Task: estimate the r2SCAN meta-GGA result for the (100) rocksalt LaAs surface (Fm-3m, #225).
Answer: WF 3.79 eV

Q: What does r²SCAN+U give for BaFe4O7 (P63/m)?
A: The formation energy is -1.99 eV per atom.

Q: What does r2SCAN meta-GGA give for half-Heusler IrTiSb (F-43m, #216)?
A: The density is 10.40 g cm⁻³ and the cohesive energy is 5.72 eV per atom.

Task: estimate the r²SCAN+DMFT at 600 K result for Mo2GaO6 (P4_2/mnm, #136) (double counting: following, bands: r2scan, kelvin: 600).
Answer: minimum of the magnetic-ion character at the VBM and at the CBM (DMFT, 0 if gapless or if the gap is set by a wide band) 0.00 %

Q: What does r2SCAN meta-GGA give for SnMn2YSi (I4mm, #107)?
A: The cell volume per atom is 19.3 Å³ per atom.

Task: estimate the r2SCAN meta-GGA result for Zr2GeO6 (C2/c, #15).
Answer: net magnetization 0.00 μB per atom

Task: estimate the DFT (PBEsol) result for Fe2AlC (R-3m).
Answer: formation energy -0.15 eV per atom

Task: estimate the r2SCAN meta-GGA result for LuZrMnB6 (Pmma).
Answer: formation energy -0.77 eV per atom

Task: estimate the r²SCAN+rVV10 result for NbAlInTe5 (P2_1, #4) (no spin).
Answer: cell volume per atom 33.0 Å³ per atom

Task: estimate the r²SCAN+rVV10 result for Zr(CO3)2 (P42/nmc).
Answer: cell volume per atom 12.6 Å³ per atom

Task: estimate the derived from DFT (r²SCAN) result for Zr8Na15ClO24 (Cm, #8) (start: r²SCAN).
Answer: band gap of the r2SCAN starting point for G0W0 3.44 eV

Q: What does r2SCAN meta-GGA give for Zr2IrSn (P21/m)?
A: The density is 9.44 g cm⁻³, the decomposition energy (negative if stable) is 101 meV/atom, the cohesive energy is 6.15 eV per atom and the D(EF) is 0.64 per eV per atom.